Formula & Space group & System & Method & Remark & Result \\
\hline
M-phase (P21/c) ZrO2 (001) film with 6 layers of metal ions and vacuum on both sides & - & bare & one-shot HSE06 on r2SCAN+rVV10 orbitals and geometries & not checked against measurements; the k-mesh can miss a band edge & electron affinity (from the bulk band edge, mean of both faces) 3.03 eV \\
adsorbate-free monoclinic WO3(001) surface & - & ordered monolayer of the carboxylic acid C3H6O2 (R-COOH → RCOO* + H*, R = ethyl, H* on a surface anion), 3.69 molecules per nm², 2 per cell & rev-vdW-DF2 & this kind of calculation missed its lab check; protons moved, so the layer isn't quite the equation's product & monolayer thickness (from the uncoated surface's top atom to the molecules', not counting H) 2.7 Å \\
thermal ALD of RhAl on Al/Rh-terminated RhAl(110) from Rh(acac)3, then Al(N(CH3)2)3, then H2 & - & doses: 10 Pa for 2 s then 100 Pa for 10 s then 100 Pa for 10 s, with 5 s purges, acac: acetylacetonate & a mean-field microkinetic model on optB88-vdW//rev-vdW-DF2 (worse than guessing on published processes) & this model missed its lab check; the model has no sink for the precursor's carbon, so any that stays limits growth; no growth of RhAl, with solid Al2O3 favoured; that may be false, as this functional puts deposition too far uphill & net Al growth per cycle (100 °C) 0.00 atoms/nm²; net Rh growth per cycle (100 °C) 0.00 atoms/nm² \\
La2Zn5Pb & Cmcm, no. 63 & r2SCAN structure, axes a < c < b & LAK + Boltzmann transport with a constant mean free path & the same calculation in r2SCAN missed its lab check; so anisotropic that a polycrystal's value can lie far from the mean & apparent carrier density from the size of the mean Hall coefficient at 295 K 3.09 ×10²² cm⁻³; Hall mobility at 295 K per nm of mean free path 0.737 cm²/(V s) \\